DFT results

Compound  Space group  Case  Theory  Remark  Result
cubic SnSSe  F-43m  (110) surface, slab thickness = 9.4 Å  mTASK  -  calculated smallest direct gap 1.397 eV
tetragonal Nb<sub>5</sub>W<sub>4</sub>Al  P4/mmm  (101) surface, slab thickness = 12.7 Å  r²SCAN  -  surface energy 3.19 J/m2
tetragonal Ni<sub>3</sub>AgCu<sub>2</sub>Sn<sub>2</sub>  P-4m2  Zn atom occupying an Ag lattice site, on 1 of 4 sublattice sites  SCAN+rVV10  doubtful: it includes the strain energy of another functional's geometry  substitution energy -0.36 eV
cubic Ta<sub>7</sub>Ir  Pm-3  neutral Ir vacancy, in the tantalum-rich limit, using a cell of 32 atoms  HSE06  doubtful: it includes the strain energy of another functional's geometry  formation energy 4.02 eV
tetragonal Ti<sub>2</sub>Ge  I4/mmm  (001) surface, slab thickness = 14.3 Å  r2SCAN+SOC  -  work function 3.62 eV
cubic Pd<sub>3</sub>Al  Pm-3m  -  mBEEF  -  volume 14.2 Å³/atom
monoclinic W<sub>2</sub>MoAl<sub>8</sub>  C2/m  In atom occupying an Al lattice site (next to 7 Al and 5 W), on 1 of 24 sublattice sites  r²SCAN  -  lattice constant a 9.169 Å; lattice constant b 3.671 Å; lattice constant c 10.06 Å; mean distance from the doped site to its 12 nearest neighbours 2.867 Å; change in volume per atom 1.391 %
hexagonal Ca<sub>3</sub>NiIn<sub>3</sub>Ge<sub>2</sub>  P-62m  -  LDA  doubtful: it includes the strain energy of another functional's geometry  formation energy -0.54 eV/atom
AlMoCN  P3m1  neutral C vacancy, 36-atom cell  PBEsol  -  density of states within about 0.4 eV of the Fermi level 0.405 states/eV per atom
tetragonal ScPd<sub>2</sub>Cu  I4/mmm  (100) surface, slab thickness = 6.0 Å  LDA  doubtful  work function 4.09 eV
triclinic BiTeSeCl<sub>4</sub>  P-1  -  PET-OMat-S (machine-learned potential)  doubtful: it includes the strain energy of another functional's geometry  energy of mixing from BiTe2Cl4 and BiSe2Cl4 in the P-1 structure -20.24 meV/atom
trigonal Hf<sub>2</sub>TiS<sub>2</sub>Se<sub>4</sub>  P-3m1  -  LDA  -  density of states within about 0.4 eV of the Fermi level 0.276 states/eV per atom
tetragonal MnFe<sub>3</sub>Se<sub>4</sub>  P-42m  As atom occupying a Se lattice site, on 1 of 16 sublattice sites  PBEsol  -  substitution energy 0.78 eV
BaSrPdAl  R3m  Ni substituting for Al, 1 in 7  PBEsol  -  substitution energy 0.69 eV
hexagonal Y<sub>6</sub>RhIn<sub>2</sub>  P-62m  neutral Y vacancy (13-fold site), vs. pure elements, 27 atoms/cell  PBEsol  -  formation energy 1.96 eV
MgScIr<sub>2</sub>Ga<sub>2</sub>  -  slab cut parallel to the (11-20) plane, around 9 angstroms thick, outermost gallium swapped out for aluminum  HSE06  -  work function 4.48 eV
tetragonal Zr<sub>4</sub>PtSi  P4/mcc  -  PET-MAD-S 1.6 (machine-learned potential)  -  lowest optical phonon at the zone centre (negative if imaginary) 93.12 cm⁻¹
orthorhombic TiTaB<sub>3</sub>  Cmcm  neutral Ta vacancy, 50-atom supercell  r²SCAN  -  mean outward shift of the defect site's first shell of neighbours -0.018 Å; largest shift of a host atom 0.078 Å
trigonal Y<sub>2</sub>GeCl<sub>2</sub>  P-3m1  freestanding sheet, 1L  r2SCAN+rVV10  -  ionization energy 4.41 eV
orthorhombic La<sub>4</sub>HfZrO<sub>10</sub>  Amm2  neutral Hf interstitial, 48-atom supercell  HSE06  -  largest shift of a host atom 2.625 Å
Cu6NbO8  Fm-3m  neutral Cu vacancy, 30-atom cell, from the pure elements  TM  doubtful: it includes the strain energy of another functional's geometry  formation energy -0.39 eV
rhombohedral Ag<sub>2</sub>Cu<sub>3</sub>  R-3m  (10-11) surface, slab thickness = 7.0 Å  r2SCAN+D4  -  surface energy 1.44 J/m2
TaNb4Mn5  P4/mmm  (101) surface, 5.9 Å film  r2SCAN+SOC  -  calculated band gap 0.00 eV
monoclinic Y<sub>3</sub>Cu<sub>2</sub>Zn<sub>4</sub>  C2/m  (001) surface, slab thickness = 7.6 Å  HSE06  -  calculated band gap 0.00 eV